HfRh$_2$P$_2$ (P$\bar{3}$m1)
functional: r2SCAN meta-GGA
mass density: 9.576 g cm⁻³
nearest-neighbor distance averaged over all atoms: 2.380 Å
lattice constant a: 3.847 Å
unit-cell edge length c: 6.039 Å
Rh-site bond length averaged over the 4 nearest neighbours: 2.327 Å

Sr$_2$In$_6$Ga (P$\bar{3}$m1)
functional: r2SCAN meta-GGA
mass density: 6.301 g cm⁻³
nearest-neighbor distance averaged over all atoms: 3.038 Å
lattice constant a: 6.630 Å
unit-cell edge length c: 6.465 Å
Ga-site bond length averaged over the 6 nearest neighbours: 2.901 Å

Zr3Pt2NiSi3 (Imm2)
functional: r2SCAN meta-GGA
mass density: 8.239 g cm⁻³
nearest-neighbor distance averaged over all atoms: 2.551 Å
lattice constant a: 4.244 Å
lattice parameter b: 12.73 Å
unit-cell edge length c: 6.020 Å
Zr-site bond length averaged over the 10 nearest neighbours: 2.844 Å

AlB2P2Sb (P3m1)
functional: r2SCAN meta-GGA
mass density: 3.824 g cm⁻³
nearest-neighbor distance averaged over all atoms: 2.130 Å
lattice constant a: 3.604 Å
unit-cell edge length c: 8.971 Å
Al-site bond length averaged over the 4 nearest neighbours: 2.307 Å

HfZrGe2O8 (Pm)
functional: r2SCAN meta-GGA
mass density: 6.615 g cm⁻³
nearest-neighbor distance averaged over all atoms: 1.836 Å
lattice constant a: 5.496 Å
lattice parameter b: 3.646 Å
unit-cell edge length c: 6.927 Å
∠(a, c) of the conventional cell: 101.0 degrees

V$_4$AlSn (I422)
functional: r2SCAN meta-GGA
mass density: 6.183 g cm⁻³
nearest-neighbor distance averaged over all atoms: 2.338 Å
lattice constant a: 6.020 Å
unit-cell edge length c: 5.180 Å
V-site bond length averaged over the 5 nearest neighbours: 2.597 Å

Ag$_2$Sb$_2$MnSe$_6$ (C2), C2-ordered, unlike-pair fraction 44%
functional: r2SCAN meta-GGA
mass density: 6.222 g cm⁻³
nearest-neighbor distance averaged over all atoms: 2.687 Å
lattice constant a: 13.35 Å
lattice parameter b: 11.78 Å
unit-cell edge length c: 6.799 Å
∠(a, c) of the conventional cell: 99.54 degrees

LaRuOsSi$_2$ (I$\bar{4}$m2)
functional: r2SCAN meta-GGA
mass density: 9.009 g cm⁻³
nearest-neighbor distance averaged over all atoms: 2.563 Å
lattice constant a: 4.233 Å
unit-cell edge length c: 10.01 Å
Os-site bond length averaged over the 4 nearest neighbours: 2.384 Å

VO2 (Pbcn)
functional: r2SCAN meta-GGA
mass density: 4.723 g cm⁻³
nearest-neighbor distance averaged over all atoms: 1.827 Å
lattice constant a: 4.463 Å
lattice parameter b: 5.376 Å
unit-cell edge length c: 4.862 Å
V-site bond length averaged over the 6 nearest neighbours: 1.934 Å
observed: VO2 (P21/c): density = 4.65 g/cm³

IrCo$_2$AgAl$_4$ (R$\bar{3}$m)
functional: r2SCAN meta-GGA
remark: doubtful: the cells may be in different spin or electronic states, so their differences needn't come from the stated change
mass density: 8.379 g cm⁻³
nearest-neighbor distance averaged over all atoms: 2.507 Å
lattice constant a: 4.182 Å
unit-cell edge length c: 20.64 Å
Ag-site bond length averaged over the 8 nearest neighbours: 2.598 Å

Cu$_6$AlGe (P4/mmm)
functional: r2SCAN meta-GGA
mass density: 8.187 g cm⁻³
nearest-neighbor distance averaged over all atoms: 2.578 Å
lattice constant a: 3.646 Å
unit-cell edge length c: 7.335 Å
Al-site bond length averaged over the 12 nearest neighbours: 2.580 Å

ReIr$_8$ (I4/mmm)
functional: r2SCAN meta-GGA
mass density: 22.35 g cm⁻³
nearest-neighbor distance averaged over all atoms: 2.677 Å
lattice constant a: 8.163 Å
unit-cell edge length c: 3.845 Å
Re-site bond length averaged over the 12 nearest neighbours: 2.691 Å

BaMn$_2$Al$_2$ (I4/mmm)
functional: DFT (PBEsol)
mass density: 4.654 g cm⁻³
nearest-neighbor distance averaged over all atoms: 2.741 Å
lattice constant a: 4.301 Å
unit-cell edge length c: 11.62 Å
Al-site bond length averaged over the 5 nearest neighbours: 2.656 Å

GdScCu4 (P21/m)
functional: DFT (PBEsol)
mass density: 7.800 g cm⁻³
nearest-neighbor distance averaged over all atoms: 2.544 Å
lattice constant a: 7.123 Å
lattice parameter b: 6.497 Å
unit-cell edge length c: 8.399 Å
∠(a, c) of the conventional cell: 90.19 degrees

Sc3ZrAu2 (P4/mmm)
functional: r2SCAN meta-GGA
mass density: 8.227 g cm⁻³
nearest-neighbor distance averaged over all atoms: 2.965 Å
lattice constant a: 3.338 Å
unit-cell edge length c: 11.23 Å
Au-site bond length averaged over the 13 nearest neighbours: 3.090 Å

La$_2$HfRh$_4$Si$_3$ (P$\bar{4}$m2)
functional: r2SCAN meta-GGA
mass density: 8.580 g cm⁻³
nearest-neighbor distance averaged over all atoms: 2.630 Å
lattice constant a: 4.164 Å
unit-cell edge length c: 10.63 Å
average first-shell bond length around the Si site: 2.490 Å